hexagonal NaICl2 (P6_3/mmc, #194); r²SCAN; theoretical minimum vertical band gap 1.581 eV